Task: estimate the HSE06 result for the S–Hf complex (SN–HfAl) in w-aluminum nitride (charge 0, spin 1, about C3v symmetry, nucleus: Al with 3 N at 1.85 to 1.87 Å and 1 S at 2.19 Å, 3.76 Å from the atom with the most spin, mean of 3 alike).
Answer: quadrupole coupling constant C$_Q$(²⁷Al) 9.16 MHz, electric field gradient asymmetry parameter 0.27, Voronoi atomic spin population ρ 0.033 electrons, local s-channel spin population (PAW-sphere projection) 0.005 electrons, N$_p$↑ − N$_p$↓ in the atom's PAW sphere 0.010 electrons and d-orbital spin population in the atom's PAW sphere 0.002 electrons